Computed values

Mg on the Al site at the 180° domain boundary on the (112̄0) plane in wurtzite AlN, armchair IDB, q = -1, 1 defect per 107 Å² of wall, rigid planar wall motion
functional: LDA on r2SCAN+rVV10 geometries
remark: not checked against measurements
pristine-wall migration barrier for the same area of wall: 1.946 eV

Au on Pd's site in free-standing monolayer PdS2 (pentagonal)
functional: dielectric-dependent range-separated hybrid r2SCAN
favoured charge state q for E_F in the middle of the gap: 0.00 e
maximum stable defect charge q_max: 1 e
lower end of the range of stable charges: -1 e

amorphous oxide of In and Ga in the atomic ratio 1:2, In atom (neighbours O at 2.07, 2.09, 2.10 and 2.14 Å; H at 1.93 Å; nearest metal Ga at 3.22 Å; 1.93 Å from the defect) at an O vacancy holding one H (charge 0; as H on metal; the missing O was bonded to 2 In and 1 Ga; nearest metals In at 1.8 Å, Ga at 1.9 Å, In at 2.4 Å, Ga at 3.2 Å and Ga at 3.3 Å)
functional: r2SCAN
remark: a learned potential made the glass; it may ionize in a larger cell; this form is never the stable one in HSE06
site-projected s spin magnetisation (PAW sphere): 0.035 electrons
spin-up minus spin-down p occupancy of the atom's PAW sphere: 0.028 electrons
atomic d spin population ρ_d within the PAW radius: 0.010 electrons

amorphous InGaZnO₄, O atom (bonded to 1 In and 2 Ga; 2.94 Å from the defect) at interstitial H (charge +1; as a hydroxyl; nearest metals Ga at 2.3 Å, In at 2.7 Å, In at 2.8 Å, Ga at 2.8 Å and In at 3.0 Å)
functional: r2SCAN
remark: not checked against measurements; a learned potential made the glass; without the cell's charged background, about 0.2 eV higher per unit of positive charge; with the core hole its sign may differ
initial-state O 1s core-level binding energy shift relative to the O average in the defect-free film: 0.64 eV
initial-state O 1s core-level shift (CLS) from the same atom's binding energy in the pristine structure: 0.15 eV

the gas-phase ligand exchange BBr3 + SiH3N(CH3)2 → BBr2N(CH3)2 + SiH3Br
functional: PW6B95-D3(BJ)//ωB97X-D3(BJ)
remark: not checked against measurements
H(TS) − H(separated reactants) at 298 K on the singlet (S = 0) surface: -37.3 kJ/mol

the gas-phase reaction AlCl2(NMe2) → AlHCl2 + MeN=CH2
functional: CCSD(T)//PBE0-D3(BJ)
remark: not checked against measurements
298 K reaction enthalpy: 182.0 kJ/mol

Ru(CH3C(CH2)C(CH2)CH2)(CO)3 adsorbed on Al-terminated RuAl(100)
functional: rev-vdW-DF2
remark: this method missed its lab check; some starts fell apart, so it may be short-lived
formation energy (reference phases: Ru(s), CH₄(g), H₂O(g), H₂(g)): 9.06 eV

amorphous phase of In-Ga-Zn-O with 1:3:2 cation stoichiometry, O atom (neighbours Ga at 1.81 Å (which has 4 O), Ga at 1.82 Å (3 O); 3.04 Å from the defect) at an O vacancy holding one H (charge 0; as H on metal; the missing O was bonded to 1 Ga and 3 Zn; nearest metals Zn at 1.4 Å, Ga at 1.8 Å, Ga at 3.2 Å, Zn at 3.4 Å and Ga at 3.6 Å)
functional: r2SCAN
remark: a learned potential made the glass; this form is never the stable one in HSE06
site-projected s spin magnetisation (PAW sphere): 0.002 electrons
spin-up minus spin-down p occupancy of the atom's PAW sphere: 0.050 electrons

the reaction CH* → C* + H* on Al/Ir-terminated IrAl(110)
functional: rev-vdW-DF2
remark: this method missed its lab check; the surface itself rearranges
E_a from the adsorbed reactant: 1.32 eV

dissociation step *SiCl₂CH₃ → *CH₃ + *SiCl₂ on the (0001) facet of Ru
functional: harmonic transition-state theory on RPBE//rev-vdW-DF2
log10 of the forward rate constant in s⁻¹ at 200 °C: 4.6
log10 of the forward rate constant in s⁻¹ at 300 °C: 5.9
log10 of the forward rate constant in s⁻¹ at 400 °C: 6.9
log₁₀(k_−1/s⁻¹), reverse step, per site with θ = 1 for each reacting adsorbate, T = 300 °C: 5.7

step in which adsorbed Sc(C₂H₅)Cl₂ and adsorbed H react to give adsorbed ScCl₂ and adsorbed C₂H₆ on Al/Sc-terminated Al₃Sc(111)
functional: rev-vdW-DF2
remark: this method missed its lab check
activation barrier from reactants adsorbed at infinite separation: 1.30 eV

LaI₂ in I4/mmm, DFT-r2SCAN optimised crystal structure
functional: r2SCAN+SOC
remark: without dispersion, so weakly bound layers or chains may lie too far apart
ρ₀λ product along a (constant mean free path approximation): 28.1 ×10⁻¹⁶ Ω m²
ρ₀λ product along c (constant mean free path approximation): 987 ×10⁻¹⁶ Ω m²
resistivity scaling figure of merit ρλ (constant-λ approximation, from orientation-averaged σ): 41.6 ×10⁻¹⁶ Ω m²